## gas-phase reaction Al(N(CH3)2)3 → AlH(N(CH3)2)2 + CH3NCH2
r2SCAN+rVV10//PBE0-D3(BJ) results
remark: the same calculation in ωB97M-V missed its lab check on main-group barriers; the saddle lies below the separated products
one-step enthalpy of activation, 298 K: 165.1 kJ mol⁻¹

## gas-phase oxidative-addition pathway from RhCl(CO)₂ + Si₂H₆ to Rh(SiH₃)₂Cl(CO)₂
r2SCAN-D4//ωB97X-D3(BJ) results
remark: the same calculation in ωB97M-V missed its lab check on activation energies
activation enthalpy ΔH‡ at 298 K for the singlet pathway from isolated reactants: -80.1 kJ mol⁻¹

## the gas-phase reaction Ir(iPr-amd)(CO)2 + H2 → IrH(CO)2 + HiPr-amd, iPr-amd: N,N'-diisopropylacetamidinato
r2SCAN-D4//PBE0-D3(BJ) results
remark: not checked against measurements; the saddle lies below the separated products; oxidative addition wasn't searched
single-step enthalpy barrier at 298 K from separated reactants: 87.0 kJ mol⁻¹

## gas-phase reaction As(NEt2)3 → AsH(NEt2)2 + EtN=CHMe
ωB97M(2)//PBE0-D3(BJ) results
remark: not checked against measurements
Δ‡H at 298 K (one step): 307.4 kJ mol⁻¹

## the gas-phase reaction GaH2(OEt) → GaH2(OH) + C2H4
CCSD(T)//PBE0-D3(BJ) results
remark: not checked against measurements
Δ‡H at 298 K (one step): 264.9 kJ mol⁻¹

## the gas-phase reaction IrF3 + H2 → IrHF2 + HF
CCSD(T)//PBE0-D3(BJ) results
remark: not checked against measurements; the program warned about an electronic state; a large T1 diagnostic; oxidative addition wasn't searched
single-step enthalpy barrier at 298 K from separated reactants: 14.8 kJ mol⁻¹

## the gas-phase reaction Ti(NEtMe)(OMe)3 → Ti(NHMe)(OMe)3 + C2H4
r2SCAN-D4//PBE0-D3(BJ) results
remark: not checked against measurements
Δ‡H at 298 K (one step): 262.5 kJ mol⁻¹

## gas-phase reaction Al(CH3CH(CH2)CH3)2(Me-amd) → Al(CH3CH(CH2)CH3)(Me-amd)(CH3) + CH3CHCH2, Me-amd: N,N'-dimethylacetamidinate
r2SCAN-D4//PBE0-D3(BJ) results
remark: the same calculation in ωB97M-V missed its lab check on main-group barriers
one-step enthalpy of activation, 298 K: 199.3 kJ mol⁻¹

## gas-phase protolysis Ir(acac)(cod) + N2H4 → Ir(NH2NH)(cod) + Hacac, Hacac: acetylacetone (enol), acac: acetylacetonate, cod: 1,5-cyclooctadiene
r2SCAN-D4//ωB97X-D3(BJ) results
remark: the same calculation in ωB97M-V missed its lab check on activation energies; the saddle lies below the separated products
activation enthalpy ΔH‡ at 298 K for the singlet pathway from isolated reactants: 58.6 kJ mol⁻¹

## the gas-phase reaction Si(NEtMe)4 + HF → SiF(NEtMe)3 + HNEtMe
ωB97M-V//PBE0-D3(BJ) results
remark: not checked against measurements; the barrier from the reactants' complex may be much higher
single-step enthalpy barrier at 298 K from separated reactants: 31.0 kJ mol⁻¹
Δ‡G (one step, 298 K, 1 bar, from separated reactants): 80 kJ mol⁻¹
Δ‡G (one step, 500 K, 1 bar, from separated reactants): 114 kJ mol⁻¹
Δ‡G (one step, 700 K, 1 bar, from separated reactants): 147 kJ mol⁻¹

## gas-phase reaction Zr(iBu)4 → ZrH(iBu)3 + Me2C=CH2
ωB97M-V//PBE0-D3(BJ) results
remark: not checked against measurements; the saddle lies below the separated products
Δ‡H at 298 K (one step): 93.6 kJ mol⁻¹
activation Gibbs energy ΔG‡ at 298 K and 1 bar for a single step: 96 kJ mol⁻¹
activation Gibbs energy ΔG‡ at 500 K and 1 bar for a single step: 97 kJ mol⁻¹
activation Gibbs energy ΔG‡ at 700 K and 1 bar for a single step: 97 kJ mol⁻¹

## gas-phase reaction Si(CH3)3(N(CH3)2) + Si(OH)(OSiH3)3 → Si(CH3)3(OSi(OSiH3)3) + HN(CH3)2, second reactant: a molecular model of a lone silanol; surface modeled: silica
PW6B95-D3(BJ)//ωB97X-D3(BJ) results
remark: not checked against measurements
activation enthalpy ΔH‡ at 298 K for the singlet pathway from isolated reactants: 16.2 kJ mol⁻¹

## gas-phase silylation reaction HfI₄ + SiH₄ → Hf(SiH₃)I₃ + HI
r2SCAN-D4//ωB97X-D3(BJ) results
remark: not checked against measurements
activation enthalpy ΔH‡ at 298 K for the singlet pathway from isolated reactants: 191.0 kJ mol⁻¹

## gas-phase oxidative-addition pathway from Co(CO)₃ + HI to CoHI(CO)₃
ωB97M-V//ωB97X-D3(BJ) results
remark: this method missed its lab check on activation energies
activation enthalpy at 298 K relative to the separated reactants on the doublet surface: -22.4 kJ mol⁻¹

## gas-phase reaction MoOF4 + Si(OH)3(Si(OH)3) → MoO(Si(OH)3)F3 + SiF(OH)3, second reactant: a molecular model of an oxygen vacancy, which is an Si-Si bond; surface modeled: silica
PBE0-D3(BJ)//ωB97X-D3(BJ) (ωB97X-V for some structures) results
remark: not checked against measurements; another of the model's groups binds in the highest saddle, which may lie too low
activation enthalpy ΔH‡ at 298 K for the singlet pathway from isolated reactants: 61.3 kJ mol⁻¹

## the gas-phase reaction Rh(iPr-amd)3 + H2 → RhH(iPr-amd)2 + HiPr-amd, iPr-amd: N,N'-diisopropylacetamidinato
ωB97M(2)//PBE0-D3(BJ) results
remark: not checked against measurements; oxidative addition wasn't searched
single-step enthalpy barrier at 298 K from separated reactants: 130.0 kJ mol⁻¹

## the gas-phase silylation Ga(CH3)3 + SiH4 → Ga(SiH3)(CH3)2 + CH4
CCSD(T)//ωB97X-D3(BJ) results
remark: not checked against measurements; its basis overbinds saddles with such heavy atoms, so the barrier is probably too low
activation enthalpy ΔH‡ at 298 K for the singlet pathway from isolated reactants: 144.8 kJ mol⁻¹

## gas-phase reaction Mo(NEtMe)4 → Mo(NHMe)(NEtMe)3 + C2H4
r2SCAN-D4//PBE0-D3(BJ) results
remark: not checked against measurements
Δ‡H at 298 K (one step): 264.8 kJ mol⁻¹

## the gas-phase reaction MoO2Br2 + C6H5OH → MoO(OC6H5)(OH)Br2, second reactant: a molecular model of a phenolic hydroxyl; surface modeled: an oxidised carbon mask, or a resist
PW6B95-D3(BJ)//ωB97X-D3(BJ) results
remark: not checked against measurements
activation enthalpy ΔH‡ at 298 K for the singlet pathway from isolated reactants: 70.6 kJ mol⁻¹

## gas-phase reaction Zn(C2H5)(acac) → Zn(C2H5)(CH3) + CH3C(O)CHCO, acac: acetylacetonate
PBE0-D3(BJ) results
remark: the same calculation in ωB97M-V missed its lab check on main-group barriers; a bond opens before this saddle, over an unknown barrier
one-step enthalpy of activation, 298 K: 242.5 kJ mol⁻¹
Eyring activation entropy at 298 K and 1 bar (single step): 9 J/(mol K)

## ligand redistribution MoO₂Cl₂(g) + Zn(C₂H₅)₂(g) → MoO₂(C₂H₅)Cl(g) + Zn(C₂H₅)Cl(g)
PW6B95-D3(BJ)//ωB97X-D3(BJ) results
remark: not checked against measurements
activation enthalpy ΔH‡ at 298 K for the singlet pathway from isolated reactants: -4.4 kJ mol⁻¹

## the gas-phase silylation Hf(CH3O)4 + SiH4 → Hf(CH3O)3(SiH3) + CH3OH
r2SCAN-D4//ωB97X-D3(BJ) results
remark: not checked against measurements; the saddle lies below the separated products
activation enthalpy ΔH‡ at 298 K for the singlet pathway from isolated reactants: 132.6 kJ mol⁻¹

## the gas-phase reaction Hf(CH3)2Cp2 + SiH(OSiH3)3 → Hf(Si(OSiH3)3)(CH3)Cp2 + CH4, second reactant: a molecular model of a hydride; surface modeled: silica
PW6B95-D3(BJ)//ωB97X-D3(BJ) results
remark: not checked against measurements
activation enthalpy ΔH‡ at 298 K for the singlet pathway from isolated reactants: 95.5 kJ mol⁻¹

## the gas-phase protolysis SiH3N(CH3)2 + HCl → SiH2ClN(CH3)2 + H2
PBE0-D3(BJ)//ωB97X-D3(BJ) results
remark: the same calculation in ωB97M-V missed its lab check on activation energies
activation enthalpy ΔH‡ at 298 K for the singlet pathway from isolated reactants: 94.8 kJ mol⁻¹